Calculated properties

We ran DFT-PBEsol on MgHg2Zn3Te6 in P3m1 (remark: without LO-TO splitting) and found that its ω_max(Γ) is 273 cm-1.
We ran DFT-HSE06 on Pd3Se2 in R32 (at 2.5 GPa) (remark: without LO-TO splitting) and found that its ω_max(Γ) is 229 cm-1.